First-principles data

GGA-PBEsol predicts that Ga diffusion along the Σ11 symmetric tilt grain boundary of fcc Cu with boundary plane (113) and tilt axis [1-10] (remark: the same calculation in r2SCAN missed its lab check) has a diffusion barrier of the Ga_CuV_Cu pair along [1-10] of 0.39 eV, a diffusion barrier of the Ga_CuV_Cu pair along [33-2] of 0.87 eV, a gallium interstitial or interstitialcy migration barrier in the [1-10] direction of 0.64 eV and a gallium interstitial or interstitialcy migration barrier in the [33-2] direction of 0.87 eV.